Q: What does RPBE give for Mg₃F₂Br₄ (#139) (+1.2% biaxial strain in the (001) plane)?
A: The computed band gap is 3.36 eV.

Task: estimate the PET-OMAD-S (machine-learned potential) result for YAl₂GaN₄ (#139).
Answer: formation energy -0.94 eV/atom

Task: estimate the vdW-DF-C09 result for CsCl-type AgBr (Pm-3m).
Answer: energy relative to the rocksalt structure 70.11 meV/atom

Task: estimate the PBEsol result for TiSi₃O₈ (#187) (P-6m2 order with 50% unlike pairs).
Answer: volume 18.7 Å³/atom